DFT results

Compound, Symmetry, Functional, Shear modulus [GPa], Young's modulus [GPa]
FeNi2, P2/m, DFT (r2SCAN), 94, 246
CuMgTeSe3O10, P-1, r2SCAN+U+rVV10, 18, 46
AlZr3Ti5WO20, P-1, DFT (r2SCAN), 87, 227
KSr2Ni5Ge5, P4/nmm, r2SCAN+rVV10, 25, 60
Mg2ZnTe3, Pnnm, r2SCAN+rVV10, 14, 38
SnB3O6, R3, DFT (r2SCAN), 28, 65
Ti3O, P-31c, r2SCAN+rVV10, 54, 146
CsYIr4Si4, P4/mmm, DFT (r2SCAN), 55, 133
ThCo, Cmcm, DFT (r2SCAN), 22.5, 63
Lu2HfS5, Cmcm, DFT (r2SCAN), 27, 72
Pd6Ge2Bi, P-62m, r2SCAN+rVV10, 35, 98
Au3GaAl8, Pm-3m, DFT (r2SCAN), 52, 134
TlAgCd2Se4, I-42m, DFT (r2SCAN), 13, 37
MnAlB, Cmcm, DFT (r2SCAN), 106, 250
Zr3C2As2, P-3m1, DFT (r2SCAN), 86, 219
cubic cesium tin chloride, Pm-3m, r2SCAN+rVV10, 12, 31
Mg5N2Te2, Pbam, r2SCAN+rVV10, 49, 121
CdBe3Te4, Pmn21, r2SCAN+rVV10, 31, 79
Mn2Si, I4/mmm, DFT (r2SCAN), 90, 215
Zn2OH(OH), Cmc21, DFT (r2SCAN), 15, 40
Na2Ga2ThSi3O12, I41/acd, DFT (r2SCAN), 82, 211
Co5Ga4Ge, C2/m, DFT (r2SCAN), 86, 224
PbTeO4 (lead tellurate), C2/c, r2SCAN+rVV10, 70, 172
RbY21Ni14Si14Cl14, P-3, r2SCAN+rVV10, 14, 36